compound  symmetry  theory  theoretical E$_{gap}$ [eV]
Ba$_2$MnScS$_5$  Cmc2$_1$, orthorhombic  hybrid DFT (HSE06)  0.96
Sr$_2$CeSnO$_6$  P2$_1$/c, monoclinic  hybrid DFT (HSE06)  4.28
Nb$_6$MoCr  I4/mmm, tetragonal  DFT (r2SCAN)  0.00
CoVO$_4$  Cmcm, orthorhombic  hybrid DFT (HSE06)  3.11
CeBi2NpO8  P-1, #2  hybrid DFT (HSE06)  1.96
SrBe2N2  I4/mcm  hybrid DFT (HSE06)  3.06
CsRbSiSe$_2$S  C2/m, monoclinic  hybrid DFT (HSE06)  3.51
Li$_4$Hg$_3$Bi  I4/mmm, tetragonal  DFT (r2SCAN)  0.00